First-principles data

Q: What does transition-state theory on r2SCAN+rVV10 give for the reaction [C5H7O2]* + Hf(MeCp)2Me2 → Me* + [C5H7O2]Hf(MeCp)2Me* (Hf(MeCp)2Me2 = dimethylbis(methylcyclopentadienyl)hafnium) at a full inhibitor layer of acetylacetone (enol) (bound by Hacac + OH* → C5H7O2* + H2O; 3.3 per nm²) on amorphous HfO2 with 6.7 OH per nm² (1.19 nm² cell, gas at 10 Pa) (remark: not checked against measurements; from a constrained structure, not a true saddle; one patch of a glass that a learned potential made; the final products' energy is unknown; with estimated vibrations)?
A: The log10 of net reaction events per site per second at 150 °C, disregarding competing reactions is -30.5, the log10 of net reaction events per site per second at 250 °C, disregarding competing reactions is -25.3 and the log10 of net reaction events per site per second at 350 °C, disregarding competing reactions is -21.7.

Task: estimate the transition-state theory on rev-vdW-DF2//r2SCAN+rVV10 result for the reaction Ru(chd)(CO)3 → C9H7O3Ru* + H* (by C-H scission, on the surface's metal atoms; Ru(chd)(CO)3 = tricarbonyl(1,3-cyclohexadiene)ruthenium) at a full inhibitor layer of aniline (bound by aniline → C6H6N* + ½ H2; 4.5 per nm²), less one molecule per cell, on clean TiN(100) (1.78 nm² supercell, gas pressure 10 Pa) (remark: not checked against measurements; assumes that the H is carried off; from a constrained structure, not a true saddle; other bonds change too; with estimated vibrations).
Answer: log10 of net reaction events per site per second at 150 °C, disregarding competing reactions -25.1, log10 of net reaction events per site per second at 250 °C, disregarding competing reactions -20.7 and log10 of net reaction events per site per second at 350 °C, disregarding competing reactions -17.7